{"formula": "Sc(O2)(PO4)", "sg": "P21/c", "xc": "r²SCAN", "hole mass (along b) [m_e]": 3.7, "hole mass (at 18° from the normal to the bc plane) [m_e]": 11, "hole mass (at 18° from c) [m_e]": 13}
{"formula": "YAuZn", "sg": "P63/mmc", "xc": "r²SCAN", "mean Bader charge (Y) [e]": 1.76, "mean Bader charge (Au) [e]": -1.60, "mean Bader charge (Zn) [e]": -0.16}
{"formula": "Ti3CrB4", "sg": "Pmmm", "xc": "r²SCAN", "electrons per atom (filled shells, Ti 3d)": 2.8, "band centre from the Fermi level (filled shells, Ti 3d) [eV]": -2.22, "electrons per atom (filled shells, Cr 3d)": 5.0, "band centre from the Fermi level (filled shells, Cr 3d) [eV]": -1.58, "electrons per atom (filled shells, B 2p)": 2.6, "band centre from the Fermi level (filled shells, B 2p) [eV]": -4.22}
{"formula": "Na2UO4", "sg": "Cmmm", "xc": "r²SCAN", "formation energy [eV per atom]": -2.8, "experimental value": "Na2UO4 (α, Pbam): formation enthalpy = -1897.7 kJ/mol, or -2.8098 eV/atom (298.15 K, solution calorimetry)"}